First-principles data

At the r2SCAN+rVV10 level, TaCo2As3 (#62) shows an atomic volume of 16 Å3/atom.

According to r²SCAN, the (011) surface of MnRhB (Pnma) has a workfunction of 3.9 eV.

According to r2SCAN+rVV10, MgSn3As2Br2 (#166) has an atomic volume of 30 Å3/atom.

According to r²SCAN, Sr8Ni4O15 (#12) (remark: the magnetic order is undecided) has a maximum magnetic moment on an individual atom of 0.80 μ_B, a saturation magnetization of 0.08 T, a magnitude of the spin polarization at the Fermi level of 71 % and a magnetic energy difference ΔE = E_other − E_FM (lowest-energy other order) of 0.0 meV per magnetic atom.